DFT results

B3LYP-D4/C-PCM with no outer waters gives the [Sb(C2H4NO2)(OH)5]⁻ anion in water (octahedral, singlet, ligand bound by 1 amine N; ligand, in any protonation state: glycinate) an oxygen–hydrogen bond length for the most positive hydrogen of 0.971 angstrom, a zero-point vibrational energy (ZPVE) of 359.7 kJ mol⁻¹ and a Sb coordination number of 6.
B3LYP-D4/C-PCM with no outer waters gives aqueous [Hf(C7H4O3)(H2O)6]²⁺ (square antiprismatic, singlet, ligand bound by 1 carboxyl O and 1 phenolic O; ligand, in any protonation state: salicylate) an oxygen–hydrogen bond length for the most positive hydrogen of 0.972 angstrom, a zero-point vibrational energy (ZPVE) of 648.8 kJ mol⁻¹ and a Hf coordination number of 8.
B3LYP-D4/C-PCM with no outer waters gives the [Hf(C2O4)2(OH)2(H2O)]²⁻ anion in water (pentagonal bipyramidal, singlet, ligand bound by 4 carboxyl O; ligand, in any protonation state: oxalate) an oxygen–hydrogen bond length for the most positive hydrogen of 0.972 angstrom, a zero-point vibrational energy (ZPVE) of 262.6 kJ mol⁻¹ and a Hf coordination number of 7.
B3LYP-D4/C-PCM with no outer waters gives aqueous-phase [Cd(C2HO4)(H2O)5]+ (octahedral, singlet, ligand bound by 1 carboxyl O, protonated at carboxyl O; ligand, in any protonation state: oxalate) an oxygen–hydrogen bond length for the most positive hydrogen of 0.971 angstrom, a zero-point vibrational energy (ZPVE) of 414.9 kJ mol⁻¹ and a Cd coordination number of 6.
B3LYP-D4/C-PCM with no outer waters gives [Pd(NO3)2(H2O)2]⁰(aq) (square planar, singlet, ligand bound by 2 O; ligand, in any protonation state: nitrate) an oxygen–hydrogen bond length for the most positive hydrogen of 0.975 angstrom, a zero-point vibrational energy (ZPVE) of 220.7 kJ mol⁻¹ and a Pd coordination number of 4.
B3LYP-D4/C-PCM with no outer waters gives aqueous [Au(C2HO4)(H2O)3]²⁺ (square planar, singlet, ligand bound by 1 carboxyl O, protonated at carboxyl O; ligand, in any protonation state: oxalate) an oxygen–hydrogen bond length for the most positive hydrogen of 0.981 angstrom, a zero-point vibrational energy (ZPVE) of 307.8 kJ mol⁻¹ and an Au coordination number of 4.
B3LYP-D4/C-PCM with no outer waters predicts that the [Sb(C6H4O7)(H2O)2]⁻ anion in water (roughly square pyramidal, singlet, ligand bound by 1 alcohol O and 2 carboxyl O; ligand, in any protonation state: citrate) has an oxygen–hydrogen bond length for the most positive hydrogen of 0.972 angstrom, a zero-point vibrational energy (ZPVE) of 405.2 kJ mol⁻¹ and a Sb coordination number of 5.
B3LYP-D4/C-PCM with no outer waters gives [Ce(C6H4O2)2(C6H5O2)(OH)]³⁻ in aqueous solution (roughly octahedral, doublet, ligand bound by 5 phenolic O, protonated at phenolic O; ligand, in any protonation state: catecholate) an oxygen–hydrogen bond length for the most positive hydrogen of 1.011 angstrom, a zero-point vibrational energy (ZPVE) of 729.4 kJ mol⁻¹ and a Ce coordination number of 6.
B3LYP-D4/C-PCM with no outer waters gives [Ta(C9H6NO)(OH)4]⁰(aq) (distorted octahedral, singlet, ligand bound by 1 phenolic O and 1 ring N; ligand, in any protonation state: 8-hydroxyquinolinate) an oxygen–hydrogen bond length for the most positive hydrogen of 0.969 angstrom, a zero-point vibrational energy (ZPVE) of 474.9 kJ mol⁻¹ and a Ta coordination number of 6.
B3LYP-D4/C-PCM with no outer waters predicts that the [Sn(C6H4O7)(H2O)]²⁻ anion in water (distorted seesaw, singlet, ligand bound by 1 alcohol O and 2 carboxyl O; ligand, in any protonation state: citrate) has an oxygen–hydrogen bond length for the most positive hydrogen of 0.969 angstrom, a zero-point vibrational energy (ZPVE) of 338.0 kJ mol⁻¹ and a Sn coordination number of 4.
B3LYP-D4/C-PCM with no outer waters predicts that aqueous [Ni(H2O2)(O2)(H2O)4]⁺ (octahedral, quartet, ligand bound by 1 O and 1 OH, protonated at O and coordinated O; ligand, in any protonation state: peroxide) (remark: a ligand is largely a radical, so the oxidation state is only formal) has an oxygen–hydrogen bond length for the most positive hydrogen of 0.975 angstrom, a zero-point vibrational energy (ZPVE) of 348.3 kJ mol⁻¹ and a Ni coordination number of 6.
B3LYP-D4/C-PCM with no outer waters predicts that [CoI2(H2O)4]⁰(aq) (octahedral, quartet) has an oxygen–hydrogen bond length for the most positive hydrogen of 0.972 angstrom, a zero-point vibrational energy (ZPVE) of 258.8 kJ mol⁻¹ and a Co coordination number of 6.
B3LYP-D4/C-PCM with no outer waters gives aqueous-phase [Zr(C4H4O6)(OH)(H2O)4]+ (distorted pentagonal bipyramidal, singlet, ligand bound by 1 alcohol O and 1 carboxyl O, protonated at alcohol O and carboxyl O; ligand, in any protonation state: L-tartrate) an oxygen–hydrogen bond length for the most positive hydrogen of 0.972 angstrom, a zero-point vibrational energy (ZPVE) of 537.1 kJ mol⁻¹ and a Zr coordination number of 7.
B3LYP-D4/C-PCM with no outer waters gives aqueous [WO2(C7H4O3)(OH)(H2O)]⁻ (distorted octahedral, singlet, ligand bound by 1 carboxyl O and 1 phenolic O; ligand, in any protonation state: salicylate) an oxygen–hydrogen bond length for the most positive hydrogen of 0.970 angstrom, a zero-point vibrational energy (ZPVE) of 369.8 kJ mol⁻¹ and a W coordination number of 6.
B3LYP-D4/C-PCM with no outer waters predicts that [Cu(C6H5O)(H2O)]⁰(aq) (linear, singlet, ligand bound by 1 phenolic O; ligand, in any protonation state: phenolate) has an oxygen–hydrogen bond length for the most positive hydrogen of 0.973 angstrom, a zero-point vibrational energy (ZPVE) of 310.4 kJ mol⁻¹ and a Cu coordination number of 2.
B3LYP-D4/C-PCM with no outer waters gives aqueous-phase [Ce(H3SiO4)2(H2O)6]+ (square antiprismatic, doublet, ligand bound by 2 O, protonated at O ×6; ligand, in any protonation state: silicate) an oxygen–hydrogen bond length for the most positive hydrogen of 0.969 angstrom, a zero-point vibrational energy (ZPVE) of 623.3 kJ mol⁻¹ and a Ce coordination number of 8.